Calculated properties

rev-vdW-DF2 run on AlH2(N(CH3)2) on RuAl(100) terminated by aluminum finished: shortest adsorbate-surface Al-Al bond length = 2.58 angstrom, shortest interfacial Al–Ru bond, adsorbate Al to surface Ru = 2.62 angstrom, shortest interfacial N–Al bond, adsorbate N to surface Al = 2.02 angstrom, shortest interfacial H–Al bond, adsorbate H to surface Al = 1.77 angstrom, r(Al–N) within the adsorbate = 1.96 angstrom, r(C–N) within the adsorbate = 1.48 angstrom
rev-vdW-DF2 run on [Al(CH3CH(CH2)CH3)2I] adsorbed on a γ-TiAl(110) slab terminated by Al atoms (remark: some starts fell apart, so it may be short-lived) finished: shortest adsorbate-surface Al-Al bond length = 2.63 angstrom, shortest interfacial Al–Ti bond, adsorbate Al to surface Ti = 2.88 angstrom, shortest interfacial C–Al bond, adsorbate C to surface Al = 2.26 angstrom, shortest interfacial I–Al bond, adsorbate I to surface Al = 2.76 angstrom, longest aluminum-carbon bond length in the adsorbate = 2.24 angstrom, longest intra-adsorbate C-C bond length = 1.55 angstrom
rev-vdW-DF2 run on Al(N(CH3)2)(iPr-amd) adsorbed on Al-terminated θ-CuAl2(001), iPr-amd: N,N'-diisopropylacetamidinate finished: shortest adsorbate-surface Al-Al bond length = 2.64 angstrom, shortest interfacial N–Al bond, adsorbate N to surface Al = 2.03 angstrom, r(Al–C) within the adsorbate = 2.38 angstrom, longest intra-adsorbate C-C bond length = 1.53 angstrom, longest aluminum-nitrogen bond length in the adsorbate = 1.96 angstrom, longest carbon-nitrogen bond length in the adsorbate = 1.48 angstrom
rev-vdW-DF2 run on Al(N(CH3)2)(acac) adsorbed on Al/Sc-terminated Al3Sc(111), acac: acetylacetonate finished: shortest adsorbate-surface Al-Al bond length = 2.56 angstrom, shortest interfacial Al–Sc bond, adsorbate Al to surface Sc = 2.96 angstrom, shortest interfacial N–Sc bond, adsorbate N to surface Sc = 2.42 angstrom, longest intra-adsorbate C-C bond length = 1.50 angstrom, r(Al–O) within the adsorbate = 1.83 angstrom, r(C–O) within the adsorbate = 1.31 angstrom
rev-vdW-DF2 run on AlH3 on Al-terminated Al3Ta(110) finished: shortest adsorbate-surface Al-Al bond length = 2.63 angstrom, shortest interfacial Al–Ta bond, adsorbate Al to surface Ta = 2.79 angstrom, shortest interfacial H–Al bond, adsorbate H to surface Al = 1.74 angstrom, longest aluminum-hydrogen bond length in the adsorbate = 1.79 angstrom
rev-vdW-DF2 run on AlH(CH3)Cl on Al-terminated Al3Ti(110) (remark: some starts fell apart, so it may be short-lived) finished: shortest adsorbate-surface Al-Al bond length = 2.70 angstrom, shortest interfacial Al–Ti bond, adsorbate Al to surface Ti = 2.79 angstrom, shortest interfacial Cl–Al bond, adsorbate Cl to surface Al = 2.38 angstrom, shortest interfacial H–Al bond, adsorbate H to surface Al = 1.74 angstrom, r(Al–C) within the adsorbate = 1.98 angstrom, r(C–H) within the adsorbate = 1.10 angstrom